Sb₂S₂Se (R3m) by v2-sregTM → reciprocal of the direction-averaged inverse hole effective mass 0.815 mₑ
cadmium mercury zinc sulfide (Cd₃Hg₂ZnS₆) (P3m1) by MS0 → reciprocal of the direction-averaged inverse hole effective mass 0.280 mₑ